First-principles data

formula & symmetry & case & theory & remark & lowest Γ-point phonon frequency excluding acoustic modes (imaginary reported as negative) [cm⁻¹] \\
\hline
Sc2SSe2 & R3m, no. 160 & - & SevenNet-l3i5+D3(BJ) (machine-learned potential) & - & 69.01 \\
C5H10N2O6 & P2_1, no. 4 & P = 6 GPa & CHGNet 0.3.0+D3(BJ) (machine-learned potential) & - & 55.38 \\
NaBi2 & Fd-3m & - & MACE-MPA-0 (machine-learned potential) & - & -27.86 \\
C2N2Se3 & Pnma, no. 62 & - & rVV10 & - & 28.60 \\
Sc5Tl3 & P4/mmm, no. 123 & - & MACE-MPA-0 (machine-learned potential) & doubtful: it relaxed to a cell whose proportions differ from the given one's by over 8% & 41.91 \\
C8H8Fe2N8O4S2 & P-1, no. 2 & P = 0.5 GPa & HSE06+D3(BJ) & doubtful: the cell isn't fully relaxed & 29.77 \\
YSc2Si4 & Immm, no. 71 & - & hybrid DFT (HSE06) & - & 119.0 \\
Na2AgCl & Cmcm & - & SevenNet-0 (machine-learned potential) & - & 36.11 \\
TiTa2C & Cmmm, no. 65 & - & DFT (PBEsol) & - & 109.1 \\
C23H11F5O2S2 & P-1, no. 2 & P = 0.5 GPa & r2SCAN+D3(BJ) & - & 35.29 \\
Pt8Ni & I4/mmm & - & EAM (force field) & - & 80.98 \\
VMo5ZrN7 & R3m & - & MACE-MPA-0 (machine-learned potential) & - & -34.99 \\